Simulation summary

| Crystal | Space group | System | Functional | Remark | Result |
|---|---|---|---|---|---|
| bare TiN(111), ending in Ti | - | etch step HF(g) → F (on 3 Ti) + H (on 3 Ti) (HF breaking its H-F bond), 0.93 nm² cell | r2SCAN+rVV10 | its electronic state is in doubt; r2SCAN+rVV10's magnetism here may be an artefact | zero-point energy contribution to the activation energy from the adsorbed state -0.07 eV; zero-point contribution to the energy of the transition state above the separated reactants -0.09 eV; zero-point correction to the adsorption energy before reaction -0.01 eV; zero-point vibrational energy correction to the reaction energy, separated reactants to product -0.03 eV |
| θ-Al2O3 | No. 12 | substitutional Ga impurity at the Al site neighboring a substitutional Si impurity at the Al site (Ga(Al)–Si(Al)), charge 0, spin 1/2, on the Al site with 4 O at a mean 1.77 Å and the Al site with 4 O at a mean 1.77 Å, about C1 symmetry, nucleus: O with 1 Si at 1.66 Å, 1 Al at 1.80 Å and 1 Ga at 1.95 Å, 1.66 Å from the atom with the most spin | DD-PBE0 on HSE06 geometries | this charge is never the stable one | a_iso(¹⁷O) -214 MHz; A_dip(¹⁷O) (A∥ = A_iso + 2A_dip) -20.8 MHz; eQV_zz/h at the ¹⁷O nucleus 4.22 MHz; Voronoi spin population of the atom 0.136 electrons |